r²SCAN predicts that Ge3Si (space group P21/m) has a volume of 22.0 Å³ per atom.
GGA-PBEsol gives trigonal CsFeMnO6 (space group P-31m, no. 162) (remark: not the ground state; doubtful) a volume of 14.9 Å³ per atom.